Task: estimate the DFT (PBE) result for a (10-10) slab of wurtzite CdS (slab thickness = 3.6 Å) (remark: doubtful: it includes the strain energy of another functional's geometry).
Answer: surface formation energy 0.24 J m-2

Task: estimate the optB88-vdW result for a (100) slab of HfTiO₄ (hafnium titanium oxide) in I-4m2 (slab thickness = 3.9 Å) (remark: doubtful: it includes the strain energy of another functional's geometry).
Answer: surface formation energy 0.90 J m-2

Q: What does PET-OMAD-S (machine-learned potential) give for a (010) slab of WMo₂AlN₄ (tungsten molybdenum aluminum nitride) in Cm (slab thickness = 7.7 Å) (remark: doubtful: the cell isn't fully relaxed)?
A: The surface formation energy is 1.46 J m-2.

Task: estimate the r2SCAN meta-GGA result for a (110) slab of TiCrN₂ (titanium chromium nitride) in P4/mmm (slab thickness = 4.2 Å) (remark: doubtful: it includes the strain energy of another functional's geometry).
Answer: surface formation energy 1.40 J m-2

Task: estimate the PET-OMat-S (machine-learned potential) result for a (110) slab of intermetallic NiIn₄ in Ccce (slab thickness = 5.4 Å).
Answer: surface formation energy 0.40 J m-2

Q: What does r2SCAN+D3(BJ) give for a (110) slab of rutile O₂Sn (slab thickness = 10.2 Å)?
A: The surface formation energy is 1.58 J m-2.

Task: estimate the PBEsol+D3(BJ) result for a (010) slab of As₂Ga₃Sb in Imm2 (slab thickness = 12.3 Å) (remark: doubtful: it includes the strain energy of another functional's geometry).
Answer: surface formation energy 0.99 J m-2

Task: estimate the r2SCAN meta-GGA result for a (10-10) slab of hexagonal Pd₂Si (slab thickness = 5.6 Å) (remark: doubtful: it includes the strain energy of another functional's geometry).
Answer: surface formation energy 1.59 J m-2

Q: What does DFT (PBE) give for the (100) surface of RuB2 in Pmmn (14.2 Å film) (remark: doubtful: it includes the strain energy of another functional's geometry)?
A: The surface formation energy is 2.56 J m-2.

Task: estimate the DFT (PBEsol) result for a (111) slab of L12 NbRu₃ (slab thickness = 4.5 Å) (remark: doubtful: it includes the strain energy of another functional's geometry).
Answer: surface formation energy 2.50 J m-2

Q: What does DFT (PBE) give for a (001) slab of tetragonal LaNbO₄ (slab thickness = 8.6 Å) (remark: doubtful: it includes the strain energy of another functional's geometry)?
A: The surface formation energy is 0.60 J m-2.

Q: What does DFT (PBE) give for the (10-10) surface of Mg5ZnO6 in P31m (5.0 Å film)?
A: The surface formation energy is 1.36 J m-2.

Task: estimate the PET-OMAD-S (machine-learned potential) result for a (010) slab of C₃GeSi₄ in Cm (slab thickness = 6.4 Å).
Answer: surface formation energy 1.28 J m-2

Q: What does DFT (PBE) give for the (10-10) surface of Lu in P63/mmc (15.2 Å film)?
A: The surface formation energy is 1.07 J m-2.

Q: What does WC give for the (100) surface of LiCoPO4 in I-4 (4.8 Å film) (remark: doubtful: it includes the strain energy of another functional's geometry)?
A: The surface formation energy is 0.70 J m-2.

Q: What does r2SCAN meta-GGA give for a (001) slab of rock-salt NSc in Fm-3m (slab thickness = 11.2 Å) (remark: doubtful: it includes the strain energy of another functional's geometry)?
A: The surface formation energy is 1.34 J m-2.